We ran HSE06 hybrid DFT on AuIn4As5 (space group Imm2, No. 44) and found that its average DOS within approximately ±0.4 eV of the Fermi level is 0.304 states/eV per atom.